{"compound": "rearranged form of amorphous InGaZnO4 with OH, after adsorbing 6.9 HF per nm²", "system": "reaction HF(g) → HF(surface, split or whole), 1.16 nm² cell", "method": "HSE06//r2SCAN+rVV10", "remark": "not checked against measurements; a rebuilt layer, which a real surface needn't reach; one patch of a glass that a learned potential made", "cumulative average reaction energy up to this coverage, starting from zero [eV]": -1.03, "mean reaction energy between 5.2 nm⁻² and this coverage [eV]": -0.93}